When Fe substituting for Rh in ScRhCu2 in P4/mmm (1 in 8) is calculated with DFT-r2SCAN, the length of lattice vector a is 3.689 Å, the unit-cell parameter c is 4.063 Å, the avg. dopant–NN distance (12 neighbors) is 2.666 Å and the relative change in mean atomic volume is -0.825 %.

We ran DFT-r2SCAN on CeOsSi$_{3}$ in I4mm and found that its length of lattice vector a is 4.194 Å, its unit-cell parameter c is 9.980 Å, its density ρ is 7.843 g cm⁻³, its mean nearest-neighbor separation is 2.489 Å and its minimum distance between any two atoms is 2.334 Å.